DFT results

When orthorhombic CuLa2AsS5 [Cmc21] is calculated with r²SCAN, the shortest Cu–S distance is 2.26 Å, the shortest As–S distance is 2.45 Å and the shortest La–S distance is 2.92 Å. When monoclinic Ag7Cu2 [C2/m] is calculated with r²SCAN, the NN Cu–Cu separation is 2.47 Å, the shortest Cu–Ag distance is 2.67 Å and the NN Ag–Ag separation is 2.88 Å. When triclinic C16H16BrNO3 [P-1] is calculated with r2SCAN+rVV10, the shortest C–H distance is 1.08 Å, the shortest C–N distance is 1.29 Å, the shortest C–O distance is 1.35 Å, the NN C–C separation is 1.38 Å and the shortest C–Br distance is 1.91 Å. We ran r²SCAN on orthorhombic AgCuPd [Cmcm] and found that its NN Cu–Cu separation is 2.40 Å, its shortest Cu–Ag distance is 2.57 Å and its shortest Pd–Cu distance is 2.67 Å. When trigonal AgBa6As [P-31c] is calculated with r²SCAN, the shortest Ba–As distance is 3.25 Å and the shortest Ba–Ag distance is 3.39 Å. We ran r²SCAN on monoclinic InSO5H [C2/c] and found that its shortest H–O distance is 0.97 Å, its shortest S–O distance is 1.48 Å and its shortest In–O distance is 2.08 Å. When tetragonal ZnNb2Hf2 [I4/mmm] is calculated with r²SCAN, the NN Nb–Nb separation is 2.80 Å and the shortest Hf–Zn distance is 2.90 Å. When Li2ReH9 [Cm] is calculated with r²SCAN, the shortest Re–H distance is 1.65 Å and the shortest Li–H distance is 1.98 Å.